DFT results

formula, system, functional, remark, length of its H-F bond to the surface or its ligands (before the kick) [Å], initial Bader charge of the H recoil atom [e], average QTAIM charge of the F atoms directly bonded to it before the impulse [e]
"rearranged form of amorphous SiO2 with free OH, then modified (added HF: 5.5 per nm²)", "recoil ejection of H from the surface, kick along the outward normal to the H atom and not to its ligands, which has 1 H-F bond to the surface or its ligands and lies 2.42 Å below the highest atom, 1.45 nm² cell at 0 K", r²SCAN, a learned potential made the glass, 0.980, 0.78, -0.85